First-principles data

Formula & Symmetry & measured & Method & Result \\
\hline
monoclinic Bi$_{2}$BaO$_{4}$ & C2/m, monoclinic & - & r2SCAN & volumetric mass density 6.82 g/cc; formation energy with respect to competing phases -28 meV/atom; E$_{coh}$ 4.37 eV/atom \\
SrCaAl4 & Imm2 & - & PBEsol & volumetric mass density 2.80 g/cc; formation energy with respect to competing phases 33 meV/atom; Fermi-level density of states 0.32 per eV per atom \\
trigonal SrBa$_{2}$O$_{3}$ & P$\bar{3}$m1, trigonal & - & r2SCAN & volumetric mass density 5.72 g/cc; formation energy with respect to competing phases 21 meV/atom; E$_{coh}$ 5.21 eV/atom \\
orthorhombic RhW & Pmma, orthorhombic & - & r2SCAN & volumetric mass density 16.29 g/cc; formation energy with respect to competing phases 55 meV/atom; E$_{coh}$ 6.85 eV/atom; Fermi-level density of states 0.69 per eV per atom \\
orthorhombic Zn$_{2}$SrO$_{3}$ & Immm, orthorhombic & - & r2SCAN & volumetric mass density 5.99 g/cc; formation energy with respect to competing phases 33 meV/atom; E$_{coh}$ 4.27 eV/atom \\
rhombohedral GaZnPS & R3m, rhombohedral & - & r2SCAN+rVV10 & volumetric mass density 4.08 g/cc; E$_{coh}$ 3.35 eV/atom; Fermi-level density of states 0.058 per eV per atom \\
face-centered cubic Co & - & density = 8.8 g/cm³ (fcc, 298 K), cohesive energy = 440 kJ/mol (fcc, heat of atomization at 298 K) & r2SCAN & volumetric mass density 9.03 g/cc; formation energy with respect to competing phases 6 meV/atom; E$_{coh}$ 4.73 eV/atom; Fermi-level density of states 0.62 per eV per atom \\
trigonal V$_{6}$C$_{5}$ & - & - & r2SCAN & volumetric mass density 5.69 g/cc; formation energy with respect to competing phases -25 meV/atom; E$_{coh}$ 6.67 eV/atom; Fermi-level density of states 0.51 per eV per atom \\
NdAu2Al2 & P4/nmm & - & r2SCAN & volumetric mass density 9.75 g/cc; formation energy with respect to competing phases -58 meV/atom; Fermi-level density of states 0.46 per eV per atom \\
cubic Re$_{2}$TaHf & Fm$\bar{3}$m, cubic & - & r2SCAN & volumetric mass density 18.18 g/cc; formation energy with respect to competing phases 7 meV/atom; E$_{coh}$ 7.79 eV/atom; Fermi-level density of states 0.54 per eV per atom \\
orthorhombic In$_{2}$CdCu$_{2}$Se$_{5}$ & C222$_{1}$, orthorhombic & - & r2SCAN & volumetric mass density 5.65 g/cc; formation energy with respect to competing phases 5 meV/atom; E$_{coh}$ 3.22 eV/atom \\
monoclinic Ni$_{5}$O$_{6}$ & C2/m, monoclinic & - & r2SCAN & volumetric mass density 6.21 g/cc; formation energy with respect to competing phases 44 meV/atom; E$_{coh}$ 4.77 eV/atom \\
thortveitite-type Ca$_{2}$As$_{2}$O$_{7}$ & - & - & r2SCAN & volumetric mass density 3.59 g/cc; formation energy with respect to competing phases 9 meV/atom; E$_{coh}$ 4.98 eV/atom \\
ScTaN2 & P63/mmc & - & r2SCAN & volumetric mass density 9.83 g/cc; formation energy with respect to competing phases -77 meV/atom; E$_{coh}$ 7.26 eV/atom; Fermi-level density of states 0.01 per eV per atom \\
monoclinic Ga$_{2}$Si$_{2}$O$_{7}$ & C2/m, monoclinic & - & r2SCAN & volumetric mass density 4.47 g/cc; formation energy with respect to competing phases 60 meV/atom; E$_{coh}$ 5.71 eV/atom \\
Hf3Rh2In3 & P-62m & - & r2SCAN & volumetric mass density 11.50 g/cc; formation energy with respect to competing phases -31 meV/atom; E$_{coh}$ 5.29 eV/atom; Fermi-level density of states 0.38 per eV per atom \\
tetragonal GaCoMn & I4mm, tetragonal & - & r2SCAN & volumetric mass density 7.94 g/cc; formation energy with respect to competing phases -6 meV/atom; E$_{coh}$ 3.85 eV/atom; Fermi-level density of states 0.17 per eV per atom \\
C40 NbSi2 & P6222 & density = 5.65 g/cm³ (CrSi2 type, from lattice parameters) & r2SCAN & volumetric mass density 5.67 g/cc; E$_{coh}$ 5.79 eV/atom; Fermi-level density of states 0.34 per eV per atom \\
cubic CdPo & F$\bar{4}$3m, cubic & density = 7.2 g/cm³ (sphalerite) & r2SCAN+rVV10 & volumetric mass density 7.08 g/cc; formation energy with respect to competing phases -179 meV/atom; E$_{coh}$ 2.19 eV/atom \\
rock-salt ZrN & Fm$\bar{3}$m, cubic & density = 7.32 g/cm³ (theoretical density) & PBEsol & volumetric mass density 7.41 g/cc; formation energy with respect to competing phases -97 meV/atom; Fermi-level density of states 0.33 per eV per atom \\
orthorhombic Ni$_{2}$Mn & Immm, orthorhombic & - & r2SCAN & volumetric mass density 8.38 g/cc; formation energy with respect to competing phases 105 meV/atom; E$_{coh}$ 4.31 eV/atom; Fermi-level density of states 0.90 per eV per atom \\
orthorhombic Cs$_{2}$GeO$_{2}$Se & Pbcm, orthorhombic & - & r2SCAN+rVV10 & volumetric mass density 4.60 g/cc; formation energy with respect to competing phases 119 meV/atom; E$_{coh}$ 3.91 eV/atom \\
tetragonal Sc$_{4}$BiTe$_{3}$ & I4/mmm, tetragonal & - & r2SCAN+rVV10 & volumetric mass density 6.27 g/cc; formation energy with respect to competing phases 56 meV/atom; E$_{coh}$ 4.55 eV/atom; Fermi-level density of states 0.62 per eV per atom \\
tetragonal GaCuTi$_{2}$ & P4/mmm, tetragonal & - & r2SCAN & volumetric mass density 6.37 g/cc; formation energy with respect to competing phases 28 meV/atom; E$_{coh}$ 4.37 eV/atom; Fermi-level density of states 0.51 per eV per atom \\
tetragonal Ga$_{3}$CuP$_{2}$Se$_{2}$ & P$\bar{4}$m2, tetragonal & - & r2SCAN & volumetric mass density 4.87 g/cc; formation energy with respect to competing phases 8 meV/atom; E$_{coh}$ 3.57 eV/atom \\
tetragonal YLaN$_{2}$ & P4/mmm, tetragonal & - & r2SCAN & volumetric mass density 6.33 g/cc; formation energy with respect to competing phases 101 meV/atom; E$_{coh}$ 6.05 eV/atom; Fermi-level density of states 0.02 per eV per atom \\
orthorhombic Sn$_{2}$Nb & Fddd, orthorhombic & density = 8.08 g/cm³ & r2SCAN & volumetric mass density 8.12 g/cc; formation energy with respect to competing phases -2 meV/atom; E$_{coh}$ 4.43 eV/atom; Fermi-level density of states 0.54 per eV per atom \\
tetragonal CuNi$_{9}$Ta$_{2}$ & P4/mmm, tetragonal & - & r2SCAN & volumetric mass density 11.41 g/cc; formation energy with respect to competing phases 14 meV/atom; E$_{coh}$ 5.35 eV/atom; Fermi-level density of states 0.44 per eV per atom \\
orthorhombic In$_{3}$ZrMg$_{2}$ & Cmmm, orthorhombic & - & r2SCAN & volumetric mass density 6.17 g/cc; formation energy with respect to competing phases 7 meV/atom; E$_{coh}$ 3.01 eV/atom; Fermi-level density of states 0.31 per eV per atom \\
MnAl2Si & P42/mnm & - & r2SCAN & volumetric mass density 3.76 g/cc; formation energy with respect to competing phases 86 meV/atom; E$_{coh}$ 3.93 eV/atom \\
CaMoN3 & C2/m & - & r2SCAN & volumetric mass density 4.23 g/cc; formation energy with respect to competing phases 115 meV/atom; E$_{coh}$ 5.17 eV/atom \\
orthorhombic CoMoP & Pnma, orthorhombic & - & r2SCAN & volumetric mass density 8.61 g/cc; formation energy with respect to competing phases -84 meV/atom; E$_{coh}$ 5.14 eV/atom; Fermi-level density of states 0.36 per eV per atom \\